First-principles data

With r2SCAN, we obtain for Hf3ZrBN3 (Pm-3m) a modulus of rigidity of 175 GPa and an elastic modulus of 425 GPa.
With r2SCAN, we obtain for orthorhombic Al9Ni4Y11 (#65) a modulus of rigidity of 42 GPa and an elastic modulus of 107 GPa.
Calculations on trigonal In2BaGe2 (#164) with PBEsol yield a modulus of rigidity of 24 GPa and an elastic modulus of 62 GPa.
Calculations on orthorhombic RhNiB (#62) with r2SCAN yield a modulus of rigidity of 85 GPa and an elastic modulus of 231 GPa.
With r2SCAN+rVV10, we obtain for orthorhombic MgBa2As2 (#72) a modulus of rigidity of 19 GPa and an elastic modulus of 49 GPa.
Calculations on hexagonal Nb5Ge3C (#193) with r2SCAN yield a modulus of rigidity of 112 GPa and an elastic modulus of 283 GPa.
With r2SCAN, we obtain for monoclinic VMg4O5 (#12) a modulus of rigidity of 129 GPa and an elastic modulus of 310 GPa.
With r2SCAN+rVV10, we obtain for Y2Ga (Pnma) a modulus of rigidity of 22 GPa and an elastic modulus of 59 GPa.